Computed values

Crystal, Space group, Case, Theory, Remark, Result
RuSi, Pm-3m, "Ca on Ru's site, rich limits set by the pure elements or spontaneous vacancies, ignoring other compounds", PBEsol on r²SCAN geometries, not checked against measurements; may not be converged with the cell's size, "Ca impurity formation energy in the Ru-rich limit, referenced to bulk Ca 3.53 eV; Ca impurity formation energy in the Si-rich limit, referenced to bulk Ca 2.61 eV"
Co atom dissolved interstitially in amorphous WO3, -, "net charge +3, Fermi energy at midgap, cell average over ground-state sites", PBEsol on r²SCAN geometries, not checked against measurements; a learned potential made the glass; the glass settled further in some cells, formation energy in the Co-rich limit (bulk Co reference) -1.35 eV; formation energy with μ_Co set to the energy of an isolated Co atom -7.17 eV
vitreous As2Se3, -, "one H2O molecule, lowest-energy site in one cell, centered 3.11 Å from the nearest atom of the pristine glass, shortest contact H–Se 2.57 Å", r²SCAN+rVV10, not checked against measurements; a learned potential made the glass, "solution energy E_sol (gas-phase reference, negative = bound) -0.65 eV; solution-energy zero-point correction ΔE_ZPE 0.06 eV"
Pd atom dissolved interstitially in amorphous Ta40W35Si25, -, "relaxed from the largest voids, site-averaged", RPBE on r²SCAN geometries, not checked against measurements; a learned potential made the glass; the glass settled further at some sites, formation energy in the Pd-rich limit (bulk Pd reference) 0.18 eV
Ni2Si (dinickel silicide), "Pnma, no. 62", "substitutional Mn impurity at the Si site, chemical potentials bounded by the elemental phases or spontaneous vacancy formation, competing compounds not considered", optB86b-vdW on r²SCAN geometries, not checked against measurements, "Mn impurity formation energy in the Ni-rich limit, referenced to bulk Mn -0.15 eV; Mn impurity formation energy in the Si-rich limit, referenced to bulk Mn 1.46 eV"
VN (vanadium nitride), "P-6m2, no. 187", substitutional In impurity at the vanadium site, DFT (r2SCAN), not checked against measurements; a structure wasn't relaxed in its final electronic state, solution energy of In relative to bulk In and bulk V 6.81 eV
ZrSi2 (zirconium disilicide), "Cmcm, no. 63", "substitutional Cr impurity at the Si site, lowest-energy inequivalent site", optB86b-vdW on r²SCAN geometries, not checked against measurements, solution energy of Cr relative to bulk Cr and bulk Si 1.66 eV
NiSi2 (nickel disilicide), "Fm-3m, no. 225", "V_Ni–H complex, H coordination: 2 Si, incl. E_f(V_Ni) vs. elemental Ni, H source: H2 gas", RPBE on rescaled r²SCAN geometries, not checked against measurements, E_sol (no ZPE) 3.20 eV; energy of solution corrected for zero-point vibrations using r2SCAN frequencies 3.23 eV